Task: estimate the r2SCAN-D4//ωB97X-D3(BJ) result for the gas-phase dissociative ionization e⁻ + Rh(MeCp)(C2H4)2 → Rh(C2H4)2 + MeCp⁺ + 2 e⁻ (remark: not checked against measurements; a ground state's spin is unsure).
Answer: E_th (thermochemical, 0 K) 11.25 eV

Q: What does rev-vdW-DF2//r2SCAN+rVV10 give for the reaction O-H* + SiH2Cl2 → O-SiH2Cl* + HCl (first ligand exchange) on hydroxylated wurtzite ZnO(0001) with 5.6 bridging OH/nm² (1.08 nm² cell) (remark: not checked against measurements; a more strongly bound state lies off this path; the polar slab has an unscreened field)?
A: The reactant adsorption energy (negative if bound) is -1.34 eV.